r2SCAN meta-GGA predicts that RbGe3TaO9 in P-6c2 has an electronic contribution to the dielectric constant of 3.02, an ionic contribution to the dielectric constant of 5.99, an index of refraction (n) of 1.74, a birefringence magnitude of 0.074, a R (below Eg) of 0.073 and an electronic polarizability αe of 21.2 Å³ per formula unit.

PBEsol on HSE06 bands gives electrons in 4H-SiC in P63mc (remark: The power factor isn't converged with the carriers' mesh of wavevectors) a m*_cond ∥ a at room temperature of 0.38 m_0 and an inertial (conductivity) effective mass parallel to c at room temperature of 0.33 m_0.